DFT results

According to optB88-vdW//rev-vdW-DF2, the reaction Ru(cymene)(tmm)* → Ru(CH2C(CH)CH2)(cymene)* + H* on Ru(0001) precovered with 5.0 O per nm² (1.59 nm² cell, cymene: p-cymene, tmm: trimethylenemethane) (remark: the same calculation in rev-vdW-DF2 missed its lab check on clean surfaces' barriers; the barrier may be too low, as DFT didn't follow the whole path; the clean surface's value is doubtful) has a ΔE<sub>TS</sub> relative to the clean surface (gas-phase reference for both) of 0.22 eV. According to r²SCAN+rVV10//rev-vdW-DF2, the elementary step HCHO* ⟶ HCO* + H* on a Rh(111) surface precovered with hexafluoroacetylacetonate at 1.3 nm⁻² (1.57 nm² cell, hfac: hexafluoroacetylacetonate) (remark: the same calculation in rev-vdW-DF2 missed its lab check on clean surfaces' barriers; the slab's lower magnetic state isn't used; the clean surface's cell may differ in width) has a ΔE<sub>TS</sub> relative to the clean surface (gas-phase reference for both) of -0.05 eV. According to rev-vdW-DF2, the reaction Al(CH3)2Cl* → Al(CH3)Cl* + CH3* on Al/Ni-terminated NiAl(110) precovered with 3.0 Me-amd per nm² (1.64 nm² cell, Me-amd: N,N'-dimethylacetamidinate) (remark: this method missed its lab check on clean surfaces' barriers; it binds differently on the clean surface; the clean surface's cell may differ in width) has a ΔE<sub>TS</sub> relative to the clean surface (gas-phase reference for both) of 1.18 eV. At the optB88-vdW//rev-vdW-DF2 level, SiH<sub>3</sub>Cl(a) → SiH<sub>3</sub>(a) + Cl(a) on Si-terminated CoSi<sub>2</sub>(111) predosed to a coverage of 5.4 Co atoms/nm² (A = 1.12 nm²) (remark: the same calculation in rev-vdW-DF2 missed its lab check on clean surfaces' barriers; the barrier may be too low, as DFT didn't follow the whole path; it binds differently on the clean surface) shows a ΔE<sub>TS</sub> relative to the clean surface (gas-phase reference for both) of -2.12 eV.